Q: What does ωB97M-V//ωB97X-D3(BJ) give for the gas-phase dissociation In(vinyl)2⁺ → In(vinyl) + C2H3⁺ (remark: not checked against measurements)?
A: The dissociation energy D_0 is 3.93 eV.

Q: What does ωB97M-V//ωB97X-D3(BJ) give for the splitting of the free FeH⁺ molecular ion into a singly charged iron cation and a neutral hydrogen atom (remark: not checked against measurements; unsure, as CCSD(T) disagrees; a ground state's spin is unsure)?
A: The dissociation energy D_0 is 2.51 eV.

Task: estimate the ωB97M-V//ωB97X-D3(BJ) result for the gas-phase dissociation N2F4⁻ (in loosely held pieces) → NF2⁻ + NF2 (parent molecule: tetrafluorohydrazine) (remark: not checked against measurements).
Answer: dissociation energy D_0 1.77 eV

Task: estimate the ωB97M-V//ωB97X-D3(BJ) result for the gas-phase dissociation IrCp(PMe3)⁻ → Ir(PMe3)⁻ + Cp (remark: not checked against measurements; a ground state's spin is unsure).
Answer: dissociation energy D_0 4.03 eV

Task: estimate the ωB97M-V//ωB97X-D3(BJ) result for the gas-phase fragmentation of SiCl(NH2)⁺ to Cl⁺ and neutral Si(NH2) (remark: not checked against measurements).
Answer: dissociation energy D_0 8.58 eV

Q: What does ωB97M-V//ωB97X-D3(BJ) give for the gas-phase fragmentation of BeO⁺ to O⁺ and neutral Be (remark: not checked against measurements)?
A: The dissociation energy D_0 is 8.51 eV.

Task: estimate the ωB97M-V//ωB97X-D3(BJ) result for the gas-phase dissociation NbI5⁺ (rearranged) → NbI4 + I⁺ (remark: not checked against measurements; far from the other functionals; includes a large, rough spin-orbit shift).
Answer: dissociation energy D_0 3.20 eV

Q: What does ωB97M-V//ωB97X-D3(BJ) give for the gas-phase dissociation Y(vinyl)Cl2⁻ → YCl2⁻ + C2H3 (remark: not checked against measurements)?
A: The dissociation energy D_0 is 2.99 eV.

Task: estimate the ωB97M-V//ωB97X-D3(BJ) result for the fragmentation of gaseous HfCl(OH)3⁺ to Hf(OH)3⁺ and a neutral Cl atom (remark: not checked against measurements).
Answer: dissociation energy D_0 1.17 eV

Task: estimate the ωB97M-V//ωB97X-D3(BJ) result for the gas-phase fragmentation of CH2SH⁺ to H⁺ and neutral HSCH (parent molecule: sulfanylmethyl radical) (remark: not checked against measurements).
Answer: dissociation energy D_0 9.65 eV

Q: What does ωB97M-V//ωB97X-D3(BJ) give for the unimolecular decomposition of the isolated Mo(CO)(N2) cation to Mo(CO) + N2⁺ (remark: not checked against measurements; unsure, as CCSD(T) disagrees)?
A: The dissociation energy D_0 is 10.58 eV.

Q: What does ωB97M-V//ωB97X-D3(BJ) give for the gas-phase dissociation ZnH(hmds)⁻ → ZnH + hmds⁻ (hmds: bis(trimethylsilyl)amido) (remark: not checked against measurements; the ion is at best metastable)?
A: The dissociation energy D_0 is 1.39 eV.